| Crystal | Space group | Functional | Result |
|---|---|---|---|
| ordered In0.25Al0.25Ga0.5P0.75As0.25 | Pm | GFN1-xTB (tight binding) | volume 23.0 Å3/atom |
| Ba2PdGa | R3m | PBEsol | wavenumber of the lowest-lying optical phonon at the Brillouin zone centre (negative if imaginary) 49.85 cm⁻¹ |